Compound  System  Method  Wiberg index of the scissile P–O bond to the leaving group
first intermediate in the aqueous cleavage of the P-O bond of PO(OH)2-OPO(OH)2 (a cluster model of phosphosilicate glass) by HF with H3O⁺  3 further explicit waters, etchant at 1 mol/L, its parts already together, associative path; at this point: adduct  ωB97M-V/SMD//B3LYP-D4  0.40